Computed values

Crystal	System	Theory	Remark	Ga 2p ΔBE spread (1σ over the 8 selected sites that are Ga) [eV]
melt-quenched amorphous InGaZnO4 (quench rate 270 K/ps)	metal with a share of the trapped electrons at interstitial H (charge -1; with two electrons trapped on metals)	HSE06 ΔSCF on r2SCAN geometries	not checked against measurements; a learned potential made the glass; some sites include a lasting rearrangement of the glass; most sites are probably less stable than at charge +1	0.27